First-principles data

1. CuTe2Cl (Pcca): HSE06 hybrid DFT calculated E$_{g}$^dir 1.52 eV
2. monoclinic ZrSe$_{2}$S (P2$_{1}$/m): HSE06 hybrid DFT calculated E$_{g}$^dir 1.59 eV
3. Gd2ONF (P-3m1): r2SCAN meta-GGA calculated E$_{g}$^dir 3.53 eV
4. orthorhombic PbZnK$_{2}$ (Cmcm): HSE06 hybrid DFT calculated E$_{g}$^dir 0.80 eV
5. K3WN3 (Cmcm): HSE06 hybrid DFT calculated E$_{g}$^dir 2.58 eV
6. monoclinic SrTlCs$_{2}$Br$_{5}$ (P2$_{1}$): r2SCAN meta-GGA calculated E$_{g}$^dir 4.25 eV
7. K2GeBr6 (Fm-3m): HSEsol calculated E$_{g}$^dir 1.65 eV, volumetric mass density 3.83 g/cm^3, formation energy with respect to competing phases 51 meV per atom
8. CsF3 (Pnnm): B3LYP calculated E$_{g}$^dir 4.80 eV, volumetric mass density 2.93 g/cm^3
9. orthorhombic LaOS (Cmce): r2SCAN+rVV10 calculated E$_{g}$^dir 2.35 eV
10. orthorhombic CaO$_{2}$H$_{2}$ (Pmn2$_{1}$): r2SCAN+rVV10 calculated E$_{g}$^dir 4.97 eV
11. rhombohedral ordered YBiTe$_{2.5}$Se$_{0.5}$ (R$\bar{3}$m): HSE06 hybrid DFT calculated E$_{g}$^dir 1.30 eV
12. hexagonal B$_{8}$Se$_{12}$S$_{3}$I$_{6}$ (P6$_{3}$/m): HSE06 hybrid DFT calculated E$_{g}$^dir 2.09 eV
13. Rb2PbMo2O8 (R-3m): HSE06 hybrid DFT calculated E$_{g}$^dir 4.70 eV
14. Na2CdO2 (Pna21): r2SCAN meta-GGA calculated E$_{g}$^dir 1.09 eV
15. orthorhombic AlLiH$_{4}$ (C222$_{1}$): HSE06 hybrid DFT calculated E$_{g}$^dir 6.54 eV
16. tetragonal CdTl$_{3}$F$_{5}$ (P4/nmm): HSE06 hybrid DFT calculated E$_{g}$^dir 3.96 eV
17. rhombohedral ReLi$_{2}$O$_{3}$ (R$\bar{3}$c): HSE06 hybrid DFT calculated E$_{g}$^dir 2.78 eV
18. tetragonal SrRaSF$_{2}$ (P4/nmm): HSE06 hybrid DFT calculated E$_{g}$^dir 4.41 eV
19. orthorhombic Al$_{2}$Be$_{2}$O$_{5}$ (C222$_{1}$): HSE06 hybrid DFT calculated E$_{g}$^dir 8.11 eV
20. trigonal RhSc$_{3}$FeAg$_{3}$O$_{9}$ (P3m1): r2SCAN+U calculated E$_{g}$^dir 0.73 eV
21. trigonal Zr$_{2}$MgBr$_{6}$ (P$\bar{3}$m1): HSE06 hybrid DFT calculated E$_{g}$^dir 1.83 eV
22. vacancy-ordered double perovskite PtRb$_{2}$Br$_{6}$ (Fm$\bar{3}$m): HSE06 hybrid DFT calculated E$_{g}$^dir 2.10 eV
23. Cs2BaCaSb2 (P4/nmm): HSE06 hybrid DFT calculated E$_{g}$^dir 1.71 eV
24. Na4Be2O(BO3)2 (C2): HSE06 hybrid DFT calculated E$_{g}$^dir 5.69 eV